Q: What does r2SCAN on HSE06 geometries give for Au on Si's site next to Te on Si's site in diamond cubic Si (Fd-3m) (charge +1, spin 1, about C3v symmetry, nucleus: Au with 3 Si at 2.40 Å and 1 Te at 2.74 Å, part of the defect and with the most spin) (remark: the ground state is unsure)?
A: The net spin on the atom (in its Voronoi cell) is 0.332 electrons.

Task: estimate the DD-PBE0 on HSE06 geometries result for a La-for-Hf substitution complexed with a Ta-for-Hf substitution in HfO2 (Pca21) (charge -3, spin 1/2, about C1 symmetry, nucleus: Hf with 7 O at 2.07 to 2.50 Å, 3.05 Å from the atom with the most spin) (remark: the electron may be partly the host's own).
Answer: net spin on the atom (in its Voronoi cell) 0.099 electrons

Task: estimate the DD-PBE0 on HSE06 geometries result for an O-site vacancy complexed with interstitial H in θ-Al2O3 (C2/m) (charge 0, spin 1/2, on the O site with 3 Al at a mean 1.79 Å, about Cs symmetry, nucleus: Al with 1 H at 1.72 Å and 5 O at 1.85 to 2.01 Å, 3.37 Å from the atom with the most spin) (remark: this charge is never the stable one).
Answer: net spin on the atom (in its Voronoi cell) 0.056 electrons

Task: estimate the DD-PBE0 on HSE06 geometries result for an O-for-P substitution complexed with a Si-for-Ga substitution in zinc blende GaP (F-43m) (charge +1, spin 1/2, about Cs symmetry, nucleus: Ga with 4 P at 2.36 to 2.39 Å, 3.82 Å from the atom with the most spin, mean of 2 alike) (remark: this charge is never the stable one).
Answer: net spin on the atom (in its Voronoi cell) 0.010 electrons

Q: What does PBEsol on HSE06 geometries give for a B-for-C substitution complexed with a B-for-C substitution in zinc blende SiC (3C polytype, charge -1, spin 1/2, about C2v symmetry, nucleus: Si with 3 C at 1.89 to 1.90 Å and 1 B at 1.92 Å, 1.92 Å from the atom with the most spin, mean of 4 alike)?
A: The net spin on the atom (in its Voronoi cell) is 0.004 electrons.

Q: What does r2SCAN on HSE06 geometries give for antisite Ga on the As sublattice complexed with an As-site vacancy in zinc blende GaAs (F-43m) (charge 0, spin 1/2, about C1 symmetry, nucleus: Ga with 3 As at 2.47 to 2.50 Å and 1 Ga at 2.58 Å, 2.58 Å from the atom with the most spin)?
A: The net spin on the atom (in its Voronoi cell) is 0.123 electrons.

Task: estimate the r2SCAN on HSE06 geometries result for interstitial Ir in β-Si3N4 (P63/m) (charge 0, spin 1/2, about C1 symmetry, nucleus: Si with 4 N at 1.74 to 1.82 Å and 1 Ir at 2.34 Å, 2.34 Å from the atom with the most spin).
Answer: net spin on the atom (in its Voronoi cell) -0.004 electrons

Task: estimate the DD-PBE0 on HSE06 geometries result for a La-for-Zr substitution complexed with a Ti-for-Zr substitution in baddeleyite (ZrO2) (charge 0, spin 1/2, about C1 symmetry, nucleus: Ti with 6 O at 1.85 to 2.14 Å, part of the defect, 2.89 Å from the atom with the most spin) (remark: a lower, rearranged state exists).
Answer: net spin on the atom (in its Voronoi cell) -0.014 electrons

Q: What does r2SCAN on HSE06 geometries give for a La-for-Hf substitution complexed with a W-for-Hf substitution in ordered Hf0.5Zr0.5O2 (Pc) (polar orthorhombic phase, Hf and Zr in alternate (001) planes, charge -2, spin 3/2, about C1 symmetry, nucleus: Zr with 7 O at 2.08 to 2.22 Å, 3.43 Å from the atom with the most spin)?
A: The net spin on the atom (in its Voronoi cell) is 0.012 electrons.

Q: What does HSE06 give for a Sn-for-Ge substitution complexed with interstitial H in zinc blende Si0.5Ge0.5 (F-43m) (an ordered alloy, charge 0, spin 1/2, about C3v symmetry, nucleus: Si with 1 H at 1.56 Å, 3 Ge at 2.39 Å and 1 Sn at 2.85 Å, 2.85 Å from the atom with the most spin) (remark: this charge is never the stable one; sensitive to the k-mesh)?
A: The net spin on the atom (in its Voronoi cell) is 0.062 electrons, the net p spin on the atom (in its PAW sphere) is -0.007 electrons and the net d spin on the atom (in its PAW sphere) is 0.018 electrons.

Q: What does PBEsol on HSE06 geometries give for B on Si's site next to a vacancy of O in HfSiO4 (I41/amd) (charge 0, spin 1/2, about Cs symmetry, nucleus: Si with 4 O at 1.62 to 1.63 Å, 3.6 Å from the atom with the most spin)?
A: The net spin on the atom (in its Voronoi cell) is 0.004 electrons.

Q: What does DD-PBE0 on HSE06 geometries give for a Ge-for-Y substitution complexed with a Si-for-Y substitution in cubic Y2O3 (Ia-3) (charge +1, spin 1/2, on the Y site with 6 O at a mean 2.28 Å and the Y site with 6 O at a mean 2.28 Å, about C1 symmetry, nucleus: Ge with 3 O at 1.82 to 1.89 Å, part of the defect and with the most spin) (remark: this charge is never the stable one)?
A: The net spin on the atom (in its Voronoi cell) is 0.500 electrons.